First-principles data

distorted form of the adsorbate-free c-TaN(100) surface, surface Ta atom (bonded to 5 N, and to N of the adsorbate; 0.5 Å below the adsorbate-free surface's top heavy atom) beside reacted SiMe3(NMe2) (split into C3H9Si (on N) and C2H6N (on Ta)), coverage 0.65 per nm²; r²SCAN+rVV10 (remark: the thin slab distorts; the surface is metastable, as it has a lower form; other products may be lower); shortest bond length Ta-N: 2.23 Å; longest bond length Ta-N: 2.38 Å; bond length Ta-N (to the adsorbate): 2.12 Å